Simulation summary

formula; symmetry; method; remark; result
Li4Co3CrO8; P-3m1; r2SCAN+U; -; "largest atomic magnetic moment 2.37 μ_B; μ_0M_s 0.00 T; lowest energy among non-FM spin configurations, referenced to FM -113 meV per magnetic atom"
KAsO2 (potassium arsenite); Pbcm; r2SCAN+rVV10; -; bulk modulus B_0 30 GPa
ScMgIn; Cmmm; DFT (r2SCAN); -; volume per atom 22.3 Å³/atom
NiSe2I2Br4; P-1; hybrid DFT (HSE06); -; calculated smallest direct gap 2.26 eV
FeNiPt2; P4/mmm; DFT (r2SCAN); -; "shear modulus 104 GPa; modulus of elasticity in tension 272 GPa"
L10 PtZn; -; DFT (r2SCAN); -; enthalpy of formation -0.63 eV/atom
LiMnVO5; C2; r2SCAN+U; -; "density 3.30 g/cm3; signed distance to the hull of all other phases (positive above) 37 meV/atom"
LiLuS2; R-3m; a fit to the RPA's screening (on r2SCAN's bands); -; screening wavenumber 1.30 Å⁻¹
Li2FeO3; C2/m; r2SCAN+U; -; magnetic moment per atom 0.33 μB/atom
Tl3TaSe4; I-43m; DFT (PBEsol); -; degree of cancellation of the positive part of the thermal expansion by negative-γ phonon modes at 300 K with the PBEsol functional 0.0 %
LiBaPO4 (lithium barium phosphate); I-4; DD-r2SCANH with spin-orbit coupling; -; DD-r2SCANH minimum direct gap minus fundamental gap 0.00 eV
TmNi2Al3; P6/mmm; DFT (PBE); -; "shear modulus 70.5 GPa; modulus of elasticity in tension 176 GPa"
Pb3ZrO8; R-3; hybrid DFT (HSE06); -; calculated E_gap 1.57 eV
LiMnRuBr6; P-31c; r2SCAN+U+rVV10; -; enthalpy of formation -0.91 eV/atom
Sm2Au9In3; P-4m2; DFT (r2SCAN); 4f moments left out; magnetic moment per atom 0.00 μB/atom
K3BiO4; P-1; DFT (r2SCAN); -; magnetic moment per atom 0.00 μB/atom
La(SeO4)Br; C2/m; a fit to the RPA's screening (on r2SCAN's bands); -; screening wavenumber 1.30 Å⁻¹
Ca2Pd2Zn; Immm; DFT (r2SCAN); -; magnetic moment per atom 0.00 μB/atom
Ni3Co2Se5; C2; DFT (r2SCAN); -; volume per atom 20.1 Å³/atom
Ba2NiIrO6; R-3m; DFT (r2SCAN); -; volume per atom 13.5 Å³/atom
Na2CN2 (disodium cyanamide); C2/m; DFT (PBE); -; "density 2.13 g/cm3; signed distance to the hull of all other phases (positive above) -134 meV/atom; atomisation energy per atom 4.56 eV/atom"
CeMgF6; R-3; r2SCAN+rVV10; -; enthalpy of formation -3.90 eV/atom
Ni2B3S3; R-3; DFT (PBE); -; calculated E_gap 0.00 eV
ScZr2Br2Cl5; P1; hybrid DFT (HSE06); -; calculated E_gap 0.73 eV